Simulation summary

| Crystal | Symmetry | Case | Theory | Elapsed time t at peak PE [fs] | PKA displacement at the potential energy maximum [Å] | Shortest Ga-Ga interatomic distance in the supercell during the trajectory [Å] | Ga–Sb distance of closest approach in the simulation cell [Å] | Shortest Sb-Sb interatomic distance in the supercell during the trajectory [Å] |
|---|---|---|---|---|---|---|---|---|
| GaSb | F-43m | recoiling Sb atom, bonded to 4 Ga, 144-atom cell at 0 K, kicked about 3° off [110], 33° from pointing at a bonded neighbour, on a line that passes 0.2 Å from the Sb atom 4.3 Å ahead, one trajectory after a recoil of 15.7 eV | r2SCAN molecular dynamics | 227.3 | 3.04 | 2.38 | 2.02 | 2.39 |